formula & symmetry & functional & remark & magnetic moment per atom [Bohr magnetons per atom] \\
\hline
CdClF & P4/nmm & r2SCAN+D4 & - & 0.00 \\
BaGa & Cmcm & r2SCAN+rVV10 & the magnetic order is undecided & 0.21 \\
Pt$_2$SnSb & P$\bar{6}$m2 & r²SCAN & - & 0.00 \\
Sr$_8$Mn$_8$O$_{21}$ & P2/m & r2SCANh & - & 0.00 \\
KLaPtO$_4$ & P$\bar{4}$2$_1$m & r²SCAN & - & 0.00 \\
ScAlO3 & R3c & r2SCAN+rVV10 & - & 0.00 \\
Ta$_4$Nb$_2$Hg$_3$C$_3$ & P$\bar{3}$m1 & r²SCAN & - & 0.00 \\
Ba3RhAs & P3m1 & r²SCAN & - & 0.00 \\
Rb$_3$MoO$_4$(OH) & Cc & r²SCAN & - & 0.00 \\
La$_2$ThGe$_2$ & P4/mbm & r²SCAN & - & 0.00 \\
MgZn2-type Cu$_2$Cd & - & r²SCAN & - & 0.00 \\
NaCuNb$_2$S$_4$ & R$\bar{3}$m & BEEF-vdW & - & 0.00 \\
Pd2B2O & I4/mmm & PBE & - & 0.00 \\
rocksalt MgO & - & r²SCAN & - & 0.00 \\
pseudowollastonite (CaSiO$_3$) & C2/c & r²SCAN & - & 0.00 \\
Ti$_2$Fe$_3$OsSi$_2$ & R3m & r²SCAN & - & 0.00 \\
PtIrCl$_7$F & C2 & r2SCAN+rVV10 & - & 0.00 \\
Au$_3$O & P6$_3$/m & r²SCAN & - & 0.00 \\
Na$_2$BiF$_5$ & Cm & r²SCAN & - & 0.00 \\
LiHf2Te3 & P63/mmc & r2SCAN+rVV10 & - & 0.00 \\
HfZrO$_2$(TeO$_3$)$_2$ & P2$_1$ & r2SCAN+D4 & - & 0.00 \\
Rh3Ge7 & Im-3m & r²SCAN & - & 0.00 \\
HfIrGe & Pnma & r²SCAN & - & 0.00 \\
BaBiO$_2$I & Cmcm & r²SCAN & - & 0.00 \\
La$_2$ON & I4$_1$/amd & r²SCAN & - & 0.00 \\
RuCo2DyB2 & Cmmm, no. 65 & r²SCAN & 4f moments left out & 0.00 \\
Ta$_5$Si$_2$Sb & I4/mcm & r2SCAN+rVV10 & - & 0.00 \\
BaLa$_4$InN$_4$ & Cmmm & PBE & - & 0.00 \\
W$_2$Os$_2$Ir & Cmcm & r²SCAN & - & 0.00 \\
YNiRuGe$_2$ & I$\bar{4}$m2 & r²SCAN & - & 0.00 \\
SrCaSi$_2$N$_4$ & I$\bar{4}$ & r²SCAN & - & 0.00 \\
Nb$_3$C$_2$O$_2$ & R$\bar{3}$m & r²SCAN & - & 0.00 \\